## Fe4Pt3Pd2 (C2/m, no. 12), (001) surface plane, 7.7 Å film
r2SCAN meta-GGA results
electronic density of states near the Fermi level (within about 0.2 eV): 0.596 states/eV per atom
spin polarization near EF: -60.12 %
largest atomic spin magnetic moment: 3.479 μ_B

## Ni2AgCuIn8 (P422, no. 89), (110) surface plane, 4.6 Å film
HSE06 hybrid DFT results
remark: doubtful
electronic density of states near the Fermi level (within about 0.2 eV): 0.469 states/eV per atom

## Sr2NiCu3Si2 (P3m1, no. 156)
HSE06 hybrid DFT results
electronic density of states near the Fermi level (within about 0.2 eV): 0.309 states/eV per atom

## Au5AgZn4 (P4/mmm, no. 123), (110) surface plane, 4.3 Å film
GGA-PBEsol results
electronic density of states near the Fermi level (within about 0.2 eV): 0.341 states/eV per atom

## Ni2AlP (P21/c), (010) surface, 13.6 Å film
r2SCAN+rVV10 results
electronic density of states near the Fermi level (within about 0.2 eV): 0.389 states/eV per atom

## Ti4MoCo3 (P4/mmm), (110) surface, 4.3 Å film
r2SCAN meta-GGA results
remark: doubtful
electronic density of states near the Fermi level (within about 0.2 eV): 0.940 states/eV per atom

## BaRhIrSn2 (I-4m2, no. 119), (100) surface plane, 4.4 Å film
HSE06 hybrid DFT results
electronic density of states near the Fermi level (within about 0.2 eV): 0.546 states/eV per atom

## Sc4SiSe3 (I4/mmm), (100) surface, 5.4 Å film
r2SCAN meta-GGA results
remark: doubtful
electronic density of states near the Fermi level (within about 0.2 eV): 0.465 states/eV per atom

## AuGa (P6_3/mmc, no. 194), (11-20) surface plane, 9.6 Å film
HSEsol results
electronic density of states near the Fermi level (within about 0.2 eV): 0.335 states/eV per atom

## NiBi2 (Pa-3, no. 205), (110) surface plane, 9.2 Å film
r2SCAN+rVV10 results
electronic density of states near the Fermi level (within about 0.2 eV): 0.518 states/eV per atom

## Pd2AuBi (Fm-3m, no. 225), (110) surface plane, 4.6 Å film
GGA-PBEsol results
remark: doubtful
electronic density of states near the Fermi level (within about 0.2 eV): 0.713 states/eV per atom

## TaMo6 (R-3, no. 148), (11-20) surface plane, 5.9 Å film
r2SCAN meta-GGA results
electronic density of states near the Fermi level (within about 0.2 eV): 1.122 states/eV per atom

## Ta2Co3Sn, (10-10) thin film, about 13 Å thick (on the ordered crystal's own axes)
DFT-LDA results
electronic density of states near the Fermi level (within about 0.2 eV): 1.301 states/eV per atom

## ScRu2Ga2 (P4/mbm, no. 127), (100) surface plane, 10.6 Å film
HSE06 hybrid DFT results
electronic density of states near the Fermi level (within about 0.2 eV): 0.284 states/eV per atom

## Ti5TaRu6 (Immm, no. 71), (001) surface plane, 13.0 Å film
HSE06 hybrid DFT results
electronic density of states near the Fermi level (within about 0.2 eV): 0.420 states/eV per atom

## ScNiSn (F-43m, no. 216), (110) surface plane, 8.6 Å film
DFT-LDA results
electronic density of states near the Fermi level (within about 0.2 eV): 0.729 states/eV per atom

## K2AgVCl6 (P-3m1, no. 164), (10-10) surface plane, 5.9 Å film
GGA-PBEsol results
electronic density of states near the Fermi level (within about 0.2 eV): 0.738 states/eV per atom
spin polarization near EF: 100 %
largest atomic spin magnetic moment: 1.803 μ_B

## NbWMo4 (Cmm2), (010) surface, 11.2 Å film
HSE06 hybrid DFT results
electronic density of states near the Fermi level (within about 0.2 eV): 0.532 states/eV per atom

## ScVO3 (R-3, no. 148), (11-20) surface plane, 5.1 Å film
r2SCAN meta-GGA results
electronic density of states near the Fermi level (within about 0.2 eV): 0.209 states/eV per atom
spin polarization near EF: 100 %
largest atomic spin magnetic moment: 1.893 μ_B

## Ca3YZr2N6, (010) thin film, about 10 Å thick ({11-20} on the underlying hexagonal axes), with Cd for the outermost Ca
GGA-PBEsol results
electronic density of states near the Fermi level (within about 0.2 eV): 0.695 states/eV per atom

## RuPt4Pd (P4/mmm, no. 123)
rev-vdW-DF2 results
electronic density of states near the Fermi level (within about 0.2 eV): 1.411 states/eV per atom

## Mg3Ga (Pm-3m, no. 221)
DFT-LDA results
electronic density of states near the Fermi level (within about 0.2 eV): 0.374 states/eV per atom
mean Fermi velocity ⟨vF⟩: 10.84 10⁵ m/s

## Mg2ScPd2 (P-3m1, no. 164)
HSE06 hybrid DFT results
electronic density of states near the Fermi level (within about 0.2 eV): 0.449 states/eV per atom

## SnAu (Pm-3m), (110) surface, 12.3 Å film
DFT-LDA results
electronic density of states near the Fermi level (within about 0.2 eV): 0.427 states/eV per atom